{"formula": "amorphous InGaZnO4 of low density (5.24 g/cm³)", "case": "In atom (bonded to 6 O; 3.96 Å from the defect) at interstitial H (charge -1; as a hydroxyl; nearest metals Ga at 2.5 Å, In at 2.6 Å, In at 2.9 Å, Ga at 2.9 Å and In at 3.0 Å)", "xc": "DFT-r2SCAN", "remark": "not checked against measurements; a learned potential made the glass; metals trap two of the electrons, and in HSE06 such forms are almost never as stable as charge +1; includes a lasting rearrangement of the glass; without the cell's charged background, about 0.2 eV higher per unit of positive charge; with the core hole its sign may differ", "ΔEB(In 1s, initial state) with respect to the pristine-film In average [eV]": -0.05, "initial-state contribution to the In 1s binding energy shift, referenced to the same atom with no defect present [eV]": -0.06}
{"formula": "Ir", "sg": "Fm-3m", "case": "free-standing 0.95 nm thick (110) film, 7 atomic layers", "xc": "PBEsol + non-self-consistent spin-orbit coupling on rescaled r2SCAN geometries", "electronic density of states at the Fermi energy, N(EF) [states/(eV atom)]": 1.48}
{"formula": "anatase TiO2 supercell of 16 formula units with 1 O replaced by N and 1 H added interstitially", "case": "lowest-energy ordering sampled, stress-free Pm structure", "xc": "DD-PBE0 on r2SCAN+rVV10 geometries", "remark": "not checked against measurements", "theoretical energy band gap [eV]": 3.23}
{"formula": "amorphous Al2O3 surface bearing 7.2 OH groups per nm²", "case": "reaction OH* + AcOH → OAc* + H2O (AcOH = acetic acid), surface cell area 1.11 nm², p = 10 Pa", "xc": "transition-state theory on ωB97M-V//r2SCAN+rVV10", "remark": "r2SCAN+rVV10 missed its lab check on sticking probabilities; includes a surface proton's move; one patch of a glass that a learned potential made; other bonds change too; the slab has a lower form; with estimated vibrations", "log10(net TOF / s⁻¹) at 150 °C, without competing reactions": 4.5, "log10(net TOF / s⁻¹) at 250 °C, without competing reactions": 4.5, "log10(net TOF / s⁻¹) at 350 °C, without competing reactions": 4.4, "log10(net TOF / s⁻¹) at 450 °C, without competing reactions": 4.2}
{"formula": "vanadium- and nitrogen-doped HfO2 in the nonpolar Pbcn o-phase (6.25% of cation sites and 3.12% of anion sites, respectively)", "case": "zero stress, one Hf30V2O62N2 special quasirandom structure (SQS)", "xc": "DFT-PBEsol", "remark": "not checked against measurements", "theoretical energy band gap (counting any defect levels) [eV]": 2.32}
{"formula": "hexagonal pentatitanium trisilicide", "sg": "P63/mcm", "case": "Si-rich by 0.2 at.%", "xc": "r2SCAN + transition-state theory with r2SCAN vibrations", "remark": "this method missed its lab check on diffusion in compounds; a lower path may exist", "local Arrhenius slope −kB ∂ln D/∂(1/T) at 300 °C for net-transport, non-tracer D of Ti within the basal plane [eV]": 4.88, "common logarithm of the basal-plane net-transport diffusivity (not the tracer value) of titanium in cm²/s at 100 °C": -67.1, "common logarithm of the basal-plane net-transport diffusivity (not the tracer value) of titanium in cm²/s at 300 °C": -44.0, "common logarithm of the basal-plane net-transport diffusivity (not the tracer value) of titanium in cm²/s at 400 °C": -37.7, "frequency factor D0 for net titanium transport perpendicular to the c axis (not tracer diffusion) [cm²/s]": 0.08, "activation volume of the non-tracer, net-transport diffusivity of Ti within the ab plane [atomic volumes]": 1.29}
{"formula": "clean Si0.75Ge0.25(001)-2×1", "case": "band of the Ge-H stretch of GeH3 bonded to Si (one mode per cell) at the reacting site after the step GeH4(g) → GeH3* + H* (at the two atoms of one dimer (bare Si and bare Si)), simulation cell of 2.4 nm²", "xc": "DFT-PBEsol", "remark": "the product may have lower forms", "avg. bond length (stretching bonds) [Å]": 1.536}
{"formula": "hexagonal tungsten monocarbide", "sg": "P-6m2", "case": "Cu dissolved, Δμi ≤ 0 and vacancy E_f ≥ 0 as the only bounds on the rich limits, no limits from other compounds", "xc": "optB86b-vdW on r2SCAN geometries", "remark": "not checked against measurements", "equilibrium Ea for interstitial diffusion from the ground-state site, W-rich [eV]": 5.41, "equilibrium Ea for interstitial diffusion from the ground-state site, C-rich [eV]": 5.90}